Formula	Symmetry	System	Theory	Remark	Result
SrPd₂In	R3̄m	neutral vacancy on the palladium sublattice, 32-atom simulation cell	PBEsol	-	density of states within about 0.4 eV of the Fermi level 0.479 states/eV per atom
Cr₂InSe₄	I4₁/amd	-	HISS	-	density of states within about 0.4 eV of the Fermi level 0.180 states/eV per atom; spin polarisation near the Fermi level 96.41 %; largest spin moment on one atom 3.535 μB
Ti₂NbAl₅	I4/mmm	-	AM05	-	density of states within about 0.4 eV of the Fermi level 0.618 states/eV per atom
HfRuRhIn	F-43m	Ga substituting for In, 1 in 8	HSE06	-	density of states within about 0.4 eV of the Fermi level 0.110 states/eV per atom
Mn₂FeCo₅Ni₁₂	Pm	-	PBEsol	-	density of states within about 0.4 eV of the Fermi level 1.120 states/eV per atom; spin polarisation near the Fermi level -42.62 %; largest spin moment on one atom 3.012 μB; energy of mixing from MnFe3Ni6 and MnCo3Ni6 in the P21/m structure -1.899 meV/atom
CoPtNi₂Al₄	I4/mmm	silicon on the aluminum site, 1 out of 16	HSE06	-	density of states within about 0.4 eV of the Fermi level 0.172 states/eV per atom; spin polarisation near the Fermi level 11.96 %; net spin moment of the cell 8.738 μB; largest spin moment on one atom 1.632 μB
Sr₃Au₄Al₂	C2/m	platinum on the gold site (3-fold site), 1 out of 12	OFR2	-	density of states within about 0.4 eV of the Fermi level 0.543 states/eV per atom
Zr₄Bi₃	I4̄3d	antimony on the bismuth site, 1 out of 12	PBEsol	-	density of states within about 0.4 eV of the Fermi level 0.771 states/eV per atom
NbMnIrAl	F4̄3m	gallium on the aluminum site, 12.5% Ga-doped	r²SCAN	doubtful: the average over energy may be far from the value at the Fermi level itself, and can even change the other way	density of states within about 0.4 eV of the Fermi level 0.141 states/eV per atom
RuMn3S6	R-3	neutral Mn vacancy (site 1 of 2), 30-atom cell	PBEsol	not the ground state	density of states within about 0.4 eV of the Fermi level 0.519 states/eV per atom; spin polarisation near the Fermi level -16.55 %; net spin moment of the cell 18.08 μB; largest spin moment on one atom 2.373 μB
RhPt₂ZnO₆	Cmmm	-	PBEsol	-	density of states within about 0.4 eV of the Fermi level 0.300 states/eV per atom; spin polarisation near the Fermi level -21.27 %
WIrO₆	Fm3̄m	-	LDA	-	density of states within about 0.4 eV of the Fermi level 0.510 states/eV per atom
Y₂Au₃Al₄Sn	C222	gallium on the aluminum site (site 1 of 3), 1 out of 12	r2SCAN+SOC	-	density of states within about 0.4 eV of the Fermi level 0.292 states/eV per atom
Ge₅Si₂C₉	P1	antimony on the germanium site (site 2 of 5), 1 out of 15	HSE06	-	density of states within about 0.4 eV of the Fermi level 0.130 states/eV per atom
Pd₈InAl₂	C2/m	-	HSE12	-	density of states within about 0.4 eV of the Fermi level 0.257 states/eV per atom
Nb₂VWC₃	R3m	-	optB88-vdW	-	density of states within about 0.4 eV of the Fermi level 0.425 states/eV per atom
GdSnO	P4/nmm	-	r²SCAN	doubtful	density of states within about 0.4 eV of the Fermi level 0.212 states/eV per atom
YCuP	I41md	La substituting for Y, 1 in 10	PBEsol	-	density of states within about 0.4 eV of the Fermi level 0.434 states/eV per atom
Mg3Zn8Ga	Cm	neutral Zn vacancy (site 2 of 4), 36-atom cell	HSE06	-	density of states within about 0.4 eV of the Fermi level 0.254 states/eV per atom
RuRhGa₂	P4/mmm	-	r²SCAN	-	density of states within about 0.4 eV of the Fermi level 0.385 states/eV per atom
Co₃Ag₂Cu₃	Cm	-	r²SCAN	-	density of states within about 0.4 eV of the Fermi level 0.599 states/eV per atom; spin polarisation near the Fermi level -56.29 %; largest spin moment on one atom 2.045 μB
LaCo₂BP	I4mm	neutral vacancy on the cobalt sublattice, 25-atom simulation cell	r²SCAN	-	density of states within about 0.4 eV of the Fermi level 0.546 states/eV per atom
TaS₂	R3̄m	-	r²SCAN	-	density of states within about 0.4 eV of the Fermi level 0.447 states/eV per atom
LaGa₂Si₂	P3̄m1	-	r²SCAN	-	density of states within about 0.4 eV of the Fermi level 0.333 states/eV per atom